Relaxed structures from a DFT study of Pt(MeCp)Me3 adsorbed on a free monolayer of WSe2

They can include metastable forms and reference structures, such as a clean host or a free molecule. Learned potentials proposed many of the starting structures, and made any amorphous part.

A slab (C9H16PtSe32W16), relaxed in r2SCAN+rVV10 with the first atom held:
74
Lattice="13.1999 0 0 -6.5999 11.4314 0 0 0 24" pbc="T T F"
Se 1.65 0.953 5
Se 4.95 0.951 5.003
Se 8.25 0.951 5.002
Se 11.55 0.952 5.001
Se 0 3.81 5.002
Se 3.3 3.81 4.999
Se 6.601 3.808 5.002
Se 9.902 3.81 5.002
Se -1.65 6.667 5.005
Se 1.649 6.668 5.002
Se 4.95 6.668 4.999
Se 8.251 6.667 5.003
Se -3.299 9.524 5.003
Se 0 9.524 5.003
Se 3.3 9.525 5.001
Se 6.6 9.525 5.001
W 0 1.905 6.666
W 3.299 1.906 6.666
W 6.6 1.902 6.667
W 9.902 1.905 6.665
W -1.649 4.762 6.669
W 1.651 4.762 6.665
W 4.949 4.764 6.664
W 8.251 4.762 6.667
W -3.3 7.619 6.669
W 0.001 7.62 6.669
W 3.301 7.62 6.665
W 6.6 7.62 6.665
W -4.95 10.478 6.665
W -1.65 10.476 6.667
W 1.65 10.476 6.666
W 4.95 10.478 6.665
Se 4.946 0.95 8.331
Se 8.255 0.949 8.328
Se 1.648 0.951 8.33
Se 11.551 0.952 8.33
Se 0.003 3.809 8.333
Se 3.302 3.812 8.328
Se 6.598 3.81 8.327
Se 9.9 3.808 8.333
Se -1.649 6.667 8.334
Se 1.653 6.666 8.332
Se 4.95 6.67 8.33
Se 8.248 6.667 8.333
Se -3.301 9.526 8.332
Se 0 9.526 8.333
Se 3.301 9.524 8.331
Se 6.6 9.525 8.33
H 6.68 1.746 10.651
H 5.172 4.784 10.734
H 3.212 1.894 10.785
H 7.631 4.391 11.166
H 2.359 3.333 11.384
H 3.565 5.123 11.409
C 6.506 1.844 11.711
C 2.959 2.471 11.677
C 4.59 4.844 11.657
H 8.972 3.605 11.991
C 7.95 3.971 12.122
H 5.204 0.088 12.178
H 5.02 5.613 12.304
H 2.374 1.846 12.356
C 5.75 0.952 12.528
C 7.053 2.862 12.556
Pt 4.709 3.025 12.607
H 7.97 4.774 12.858
H 2.637 4.434 13.497
C 5.808 1.413 13.866
C 6.614 2.6 13.88
C 3.45 3.898 13.987
H 3.029 3.12 14.626
H 4.023 4.599 14.595
H 5.341 0.95 14.721
H 6.86 3.192 14.749

A slab (C9H16PtSe32W16), relaxed in r2SCAN+rVV10 with the first atom held:
74
Lattice="13.1999 0 0 -6.5999 11.4314 0 0 0 24" pbc="T T F"
Se 1.65 0.953 5
Se 4.953 0.953 5.002
Se 8.253 0.951 5.003
Se 11.551 0.954 5.002
Se 0.002 3.81 5.002
Se 3.302 3.811 5.001
Se 6.603 3.811 5.002
Se 9.902 3.809 5.003
Se -1.647 6.667 5.002
Se 1.651 6.669 5.001
Se 4.952 6.668 5.002
Se 8.252 6.667 5.001
Se -3.297 9.526 5
Se 0.003 9.525 5.003
Se 3.301 9.527 5
Se 6.601 9.525 5
W 0.002 1.905 6.667
W 3.3 1.905 6.665
W 6.604 1.906 6.665
W 9.902 1.904 6.668
W -1.648 4.762 6.667
W 1.652 4.763 6.666
W 4.952 4.763 6.666
W 8.252 4.763 6.668
W -3.298 7.619 6.664
W 0.003 7.62 6.668
W 3.302 7.622 6.664
W 6.602 7.621 6.666
W -4.95 10.48 6.663
W -1.647 10.478 6.666
W 1.652 10.477 6.668
W 4.952 10.479 6.664
Se 1.652 0.952 8.331
Se 4.952 0.957 8.328
Se 8.251 0.952 8.333
Se 11.552 0.951 8.332
Se 0.003 3.811 8.332
Se 3.301 3.81 8.331
Se 6.602 3.81 8.331
Se 9.902 3.81 8.332
Se -1.65 6.667 8.33
Se 1.655 6.668 8.331
Se 4.951 6.669 8.331
Se 8.252 6.669 8.332
Se -3.303 9.525 8.324
Se 0.002 9.524 8.333
Se 3.306 9.526 8.329
Se 6.602 9.527 8.33
H -1.861 10.608 10.639
H -0.067 7.584 10.739
H 1.492 10.442 10.84
H -2.769 7.912 11.115
H 2.274 8.93 11.349
C 1.749 9.82 11.7
C -1.745 10.505 11.706
C 0.167 7.482 11.802
H -4.185 8.711 11.794
H 1.166 7.056 11.903
C -3.177 8.355 12.026
H 6.109 0.843 12.255
H -0.556 6.81 12.27
H 2.408 10.382 12.366
C -2.326 9.478 12.514
C -1.041 11.4 12.569
Pt 0.01 9.33 12.684
H -3.262 7.57 12.777
H 2.175 8.146 13.672
C -1.959 9.733 13.862
C -1.166 10.929 13.896
C 1.269 8.552 14.119
H 0.752 7.759 14.661
H -2.251 9.138 14.714
H 1.544 9.35 14.812
H -0.745 11.388 14.777

A slab (C9H16PtSe32W16), relaxed in r2SCAN+rVV10 with the first atom held:
74
Lattice="13.1999 0 0 -6.5999 11.4314 0 0 0 24" pbc="T T F"
Se 1.65 0.953 5
Se 4.949 0.952 4.996
Se 8.25 0.952 4.999
Se 11.55 0.952 5
Se -0.001 3.808 4.997
Se 3.299 3.808 4.994
Se 6.601 3.808 4.996
Se 9.9 3.808 4.998
Se -1.652 6.667 4.996
Se 1.649 6.667 4.995
Se 4.949 6.669 4.995
Se 8.25 6.667 4.996
Se -3.302 9.525 4.997
Se 0.001 9.526 4.995
Se 3.3 9.527 4.998
Se 6.6 9.528 4.998
W 0 1.906 6.664
W 3.301 1.905 6.663
W 6.599 1.903 6.662
W 9.899 1.904 6.664
W -1.65 4.762 6.661
W 1.65 4.761 6.66
W 4.949 4.761 6.657
W 8.249 4.762 6.661
W -3.301 7.62 6.662
W -0.002 7.621 6.659
W 3.298 7.621 6.659
W 6.601 7.622 6.659
W -4.95 10.479 6.664
W -1.65 10.477 6.659
W 1.649 10.478 6.662
W 4.95 10.478 6.664
Se 4.95 0.947 8.325
Se 1.651 0.954 8.33
Se 8.248 0.952 8.328
Se 11.55 0.952 8.329
Se 0 3.812 8.328
Se 3.302 3.813 8.324
Se 6.598 3.811 8.326
Se 9.9 3.811 8.327
Se -1.65 6.668 8.326
Se 1.647 6.667 8.322
Se 4.95 6.667 8.317
Se 8.249 6.668 8.326
Se -3.299 9.526 8.327
Se -0.002 9.524 8.326
Se 3.299 9.525 8.328
Se 6.6 9.525 8.328
H 4.921 2.723 10.846
H 3.34 7.204 10.82
H 1.975 4.956 10.863
H 3.294 2.027 11.008
H 5.649 5.763 11.109
H 1.59 3.252 11.188
C 4.149 2.425 11.558
C 1.867 4.202 11.648
C 3.31 7.379 11.896
C 5.252 5.666 12.109
H 3.692 8.388 12.075
H 4.544 1.642 12.209
H 2.268 7.353 12.217
H 1.072 4.506 12.333
C 4.133 6.375 12.627
Pt 3.644 4.077 12.677
H 6.635 4.186 13.075
H 2.04 2.03 13.217
C 5.781 4.841 13.156
C 2.623 2.712 13.835
C 3.957 5.975 13.987
C 4.99 5.039 14.31
H 3.341 2.135 14.419
H 1.951 3.249 14.507
H 3.202 6.353 14.66
H 5.126 4.551 15.263

A slab (C9H16PtSe32W16), relaxed in r2SCAN+rVV10 with the first atom held:
74
Lattice="13.1999 0 0 -6.5999 11.4314 0 0 0 24" pbc="T T F"
Se 1.65 0.953 5
Se 4.946 0.953 4.997
Se 8.248 0.952 4.998
Se 11.548 0.951 4.998
Se -0.002 3.809 4.998
Se 3.299 3.81 4.999
Se 6.597 3.81 4.997
Se 9.897 3.809 4.997
Se -1.655 6.668 4.995
Se 1.648 6.667 4.996
Se 4.949 6.667 4.997
Se 8.247 6.668 4.997
Se -3.304 9.526 4.998
Se -0.002 9.527 4.995
Se 3.298 9.527 4.997
Se 6.598 9.527 4.999
W -0.002 1.903 6.662
W 3.299 1.906 6.665
W 6.597 1.904 6.661
W 9.898 1.905 6.662
W -1.654 4.763 6.66
W 1.648 4.762 6.662
W 4.949 4.763 6.663
W 8.247 4.762 6.662
W -3.303 7.62 6.662
W -0.005 7.622 6.657
W 3.299 7.622 6.659
W 6.599 7.621 6.662
W -4.952 10.479 6.664
W -1.653 10.478 6.66
W 1.648 10.478 6.662
W 4.948 10.478 6.663
Se 4.949 0.95 8.327
Se 1.648 0.953 8.329
Se 8.246 0.952 8.326
Se 11.547 0.952 8.327
Se -0.006 3.808 8.324
Se 3.299 3.812 8.329
Se 6.599 3.808 8.327
Se 9.897 3.811 8.326
Se -1.652 6.668 8.326
Se 1.646 6.673 8.318
Se 4.948 6.67 8.325
Se 8.247 6.667 8.328
Se -3.301 9.526 8.327
Se -0.003 9.525 8.325
Se 3.297 9.525 8.328
Se 6.598 9.525 8.328
H 1.416 4.926 10.63
H 4.946 4.831 10.741
H 3.173 2.083 10.857
H 3.347 7.026 11.06
H 4.879 2.137 11.349
C 3.85 2.167 11.71
C 1.568 4.893 11.697
H 1.972 7.898 11.733
C 5.146 4.676 11.804
H 5.996 4.002 11.909
C 2.768 7.187 11.972
H 0.617 2.954 12.286
H 5.39 5.634 12.271
H 3.686 1.325 12.384
C 2.193 5.91 12.484
C 1.123 3.861 12.581
Pt 3.444 3.934 12.684
H 3.422 7.649 12.712
H 5.521 2.61 13.685
C 2.151 5.49 13.841
C 1.482 4.221 13.9
C 4.725 3.208 14.127
H 5.167 4.044 14.671
H 2.536 6.047 14.681
H 4.156 2.584 14.818
H 1.286 3.648 14.792

A slab (C9H16PtSe32W16), relaxed in r2SCAN+rVV10 with the first atom held:
74
Lattice="13.1999 0 0 -6.5999 11.4314 0 0 0 24" pbc="T T F"
Se 1.65 0.953 5
Se 4.95 0.955 4.995
Se 8.254 0.956 4.994
Se 11.553 0.953 4.999
Se 0.001 3.811 5
Se 3.3 3.811 4.996
Se 6.604 3.812 4.995
Se 9.904 3.812 4.999
Se -1.649 6.668 4.999
Se 1.653 6.668 4.998
Se 4.954 6.67 4.995
Se 8.253 6.67 4.999
Se -3.301 9.527 4.998
Se 0.001 9.526 4.994
Se 3.304 9.526 4.994
Se 6.601 9.528 5
W 0.001 1.905 6.665
W 3.301 1.907 6.662
W 6.601 1.907 6.658
W 9.903 1.907 6.662
W -1.648 4.764 6.665
W 1.652 4.764 6.663
W 4.952 4.763 6.658
W 8.252 4.764 6.662
W -3.297 7.622 6.664
W 0.003 7.62 6.66
W 3.304 7.622 6.662
W 6.603 7.622 6.662
W -4.949 10.48 6.665
W -1.651 10.481 6.658
W 1.654 10.481 6.656
W 4.95 10.479 6.664
Se 1.652 0.954 8.329
Se 4.952 0.955 8.325
Se 8.251 0.955 8.322
Se 11.55 0.953 8.33
Se 0.002 3.811 8.329
Se 3.304 3.812 8.326
Se 6.601 3.811 8.325
Se 9.901 3.811 8.328
Se -1.646 6.671 8.329
Se 1.654 6.67 8.328
Se 4.955 6.665 8.323
Se 8.252 6.669 8.328
Se -3.297 9.528 8.328
Se 0.003 9.53 8.315
Se 3.298 9.526 8.324
Se 6.599 9.527 8.33
H 3.414 7.566 10.765
H 0.193 11.104 10.893
H 2.76 11.181 10.93
H 0.332 8.354 11.001
H 4.8 8.633 11.078
H 4.443 10.702 11.235
C 4.005 8.05 11.546
C 3.475 10.888 11.703
C 0.592 8.595 12.02
C -0.001 11.125 11.966
H -1.081 11.23 12.101
H 4.458 7.284 12.18
H 10.183 0.273 12.421
H 7.078 0.58 12.382
C 0.485 9.879 12.625
Pt 2.742 9.225 12.667
H 1.234 6.618 12.866
C 1.054 7.672 13.016
H 5.278 9.714 13.287
C 4.395 9.463 13.874
C 0.897 9.756 13.985
C 1.234 8.385 14.223
H 4.58 8.533 14.413
H 4.2 10.267 14.586
H 0.91 10.553 14.713
H 1.583 7.971 15.157

A slab (C9H16PtSe32W16), relaxed in r2SCAN+rVV10 with the first atom held:
74
Lattice="13.1999 0 0 -6.5999 11.4314 0 0 0 24" pbc="T T F"
Se 1.65 0.953 5
Se 4.95 0.953 4.997
Se 8.252 0.953 4.998
Se 11.551 0.952 5.001
Se 0 3.809 5.003
Se 3.3 3.809 5.001
Se 6.6 3.809 4.997
Se 9.902 3.809 5
Se -1.649 6.665 5
Se 1.649 6.665 5
Se 4.949 6.665 4.997
Se 8.251 6.666 4.994
Se -3.299 9.525 4.995
Se 0.001 9.523 4.996
Se 3.301 9.525 4.997
Se 6.601 9.525 4.997
W 0.001 1.903 6.667
W 3.301 1.904 6.665
W 6.601 1.904 6.661
W 9.901 1.904 6.665
W -1.65 4.762 6.666
W 1.651 4.762 6.667
W 4.951 4.761 6.664
W 8.25 4.762 6.662
W -3.3 7.62 6.66
W 0 7.62 6.664
W 3.299 7.619 6.661
W 6.601 7.617 6.659
W -4.947 10.478 6.661
W -1.648 10.478 6.659
W 1.649 10.478 6.661
W 4.951 10.478 6.662
Se 1.652 0.949 8.33
Se 11.55 0.949 8.331
Se 4.952 0.95 8.327
Se 8.249 0.951 8.327
Se 0 3.809 8.331
Se 3.302 3.809 8.33
Se 6.602 3.807 8.328
Se 9.898 3.81 8.331
Se -1.652 6.669 8.33
Se 1.651 6.668 8.329
Se 4.95 6.668 8.326
Se 8.251 6.667 8.322
Se -3.295 9.526 8.325
Se 0 9.526 8.326
Se 3.297 9.526 8.324
Se 6.604 9.521 8.321
H 6.389 5.753 10.793
H -4.831 8.683 10.793
H 4.887 8.815 10.782
H 6.983 10.712 11.095
H 8.066 5.491 11.317
H -3.922 7.267 11.362
C 7.054 5.713 11.658
C -4.54 8.109 11.676
C 5.117 8.717 11.832
H 12.448 0.25 12.027
C 6.569 10.862 12.094
H 6.723 4.917 12.329
H -3.956 8.748 12.344
H 4.012 6.865 12.426
Pt 6.946 7.517 12.644
C 5.907 9.627 12.601
C 4.632 7.701 12.712
H -5.822 11.177 12.754
H 9.053 6.108 13.44
C 5.921 9.156 13.942
C 8.248 6.62 13.966
C 5.123 7.966 14.012
H 7.7 5.894 14.568
H 8.676 7.385 14.615
H 6.427 9.633 14.768
H 4.931 7.38 14.897
